First-principles data

HCOOH* → HCO* + OH* on ruthenium(0001) with a preadsorbed cymene layer of 0.6 molecules per nm² (1.59 nm² cell, cymene: p-cymene) was studied in harmonic transition-state theory on r2SCAN+rVV10//rev-vdW-DF2 (remark: the same calculation in rev-vdW-DF2 missed its lab check on clean surfaces' barriers; any barrier to entering the layer is left out), where its log10(reaction probability per collision from the gas) at 300 °C, site blocking by the layer ignored equals 0.0.
the dissociation of adsorbed CH₃CH₂OH into adsorbed CH₂CH₂OH and H on PF₃-precovered Rh(111) (3.0 PF₃ per nm²) (slab cell with a surface area of 1.01 nm²) was studied in harmonic transition-state theory on optB88-vdW//rev-vdW-DF2 (remark: the same calculation in rev-vdW-DF2 missed its lab check on clean surfaces' barriers; any barrier to entering the layer is left out), where its log10(reaction probability per collision from the gas) at 300 °C, site blocking by the layer ignored equals -1.8.
the dissociation of adsorbed N₂O to adsorbed N₂ and O on Mo(110) with 2.3 preadsorbed acetylacetonate ligands per nm² (1.75 nm² cell, acac: acetylacetonate) was studied in harmonic transition-state theory on RPBE//rev-vdW-DF2 (remark: the layer has a lower arrangement that the search missed; the layer rearranges into a higher form than its reference, and a lower one may exist), where its log10(reaction probability per collision from the gas) at 300 °C, site blocking by the layer ignored equals 0.0.
Within harmonic transition-state theory on r2SCAN+rVV10//rev-vdW-DF2, breakdown of Ir(CH₂CHCH₂)(CO)₃* into Ir(CO)₃* and CH₂CHCH₂* on an Ir(211) surface carrying a preadsorbed O layer of 7.7 atoms per nm² (slab cell with a surface area of 1.82 nm²) (remark: the same calculation in rev-vdW-DF2 missed its lab check on clean surfaces' barriers; the barrier may be too high, as the path starts above the reactants' lowest state; a lower path may have been missed; may be too fast, as any rise to the separated fragments isn't counted) is found to have a log10(reaction probability per collision from the gas) at 300 °C, site blocking by the layer ignored of 0.0.